Calculated properties

Ag$_{17}$Cu$_{23}$ (No. 1) by r2SCAN => incompressibility 127 GPa
Ba$_{3}$BO$_{3}$As (No. 194) by r2SCAN+rVV10 => enthalpy of formation -2.58 eV atom⁻¹
Ru$_{3}$LaB$_{2}$ (No. 191) by r2SCAN => incompressibility 222 GPa
Ca$_{12}$SO$_{11}$F$_{12}$ (No. 1) by r2SCAN => net magnetic moment μ 0.00 μ_B/atom